| Compound | Space group | Method | Result |
|---|---|---|---|
| Sr2(VO)3(SeO3)5 | Pnma | SCAN | local spin moment on V 0.70 μB |
| L12 AlZr$_3$ | - | B3LYP | local spin moment on Zr 0.00 μB |
| chalcopyrite FeAgSe$_2$ | I$\bar{4}$2d | r2SCANh | cell volume per atom 24.2 A^3/atom |
| Cr$_2$Ca$_3$Si$_3$O$_{12}$ garnet | - | HSE06+D3 | local spin moment on Cr 2.46 μB |